VRu2Zn [P4/mmm]
functional: MACE-MPA-0 (machine-learned potential)
elastic constant C44: 118.1 GPa
Hill-averaged Poisson ratio: 0.299
aggregate compressional wave velocity VP: 6.177 km/s
S-wave velocity of the polycrystalline material: 3.309 km/s
θD^el: 460.1 K

AlNbTiN [P-6m2, hexagonal]
functional: PET-MAD-S 1.6 (machine-learned potential)
elastic constant C44: 134.5 GPa
Hill-averaged Poisson ratio: 0.226
aggregate compressional wave velocity VP: 7.247 km/s
S-wave velocity of the polycrystalline material: 4.313 km/s
θD^el: 595.7 K

AuCaSrSb [F-43m, cubic]
functional: PBEsol
elastic constant C44: 19.10 GPa
Hill-averaged Poisson ratio: 0.278
aggregate compressional wave velocity VP: 3.416 km/s
S-wave velocity of the polycrystalline material: 1.894 km/s
θD^el: 208.7 K

CaGeF6 [R-3, rhombohedral]
functional: PET-MAD-S 1.6 (machine-learned potential)
elastic constant C44: 32.80 GPa
Hill-averaged Poisson ratio: 0.044
aggregate compressional wave velocity VP: 3.342 km/s
S-wave velocity of the polycrystalline material: 2.308 km/s
θD^el: 308.9 K

YInSSe [R3m]
functional: MACE-MPA-0 (machine-learned potential)
elastic constant C44: 3.39 GPa
Hill-averaged Poisson ratio: 0.304

RhLa2Te [R-3m, rhombohedral]
functional: PET-OMat-S (machine-learned potential)
elastic constant C44: 25.97 GPa
Hill-averaged Poisson ratio: 0.318
aggregate compressional wave velocity VP: 3.508 km/s
S-wave velocity of the polycrystalline material: 1.812 km/s
θD^el: 193.4 K

Cu5Co4 [I4/mmm, tetragonal]
functional: MACE-MPA-0 (machine-learned potential)
elastic constant C44: 101.2 GPa
Hill-averaged Poisson ratio: 0.309
aggregate compressional wave velocity VP: 5.221 km/s
S-wave velocity of the polycrystalline material: 2.742 km/s
θD^el: 404.6 K

RuRhCdSn [F-43m]
functional: HSE06
elastic constant C44: 98.78 GPa
Hill-averaged Poisson ratio: 0.294
aggregate compressional wave velocity VP: 5.192 km/s
S-wave velocity of the polycrystalline material: 2.803 km/s
θD^el: 369.0 K